r²SCAN+rVV10 run on oxygen-deficient ferroelectric o-phase HfO2 (Pca2_1), uncompensated, O-site vacancy fraction 1.56%, (001)-oriented layer strained 0% along both in-plane axes, Hf32O63 cell finished: ⟨Z*⟩ of Hf = 5.17 e, ⟨Z*⟩ of O = -2.63 e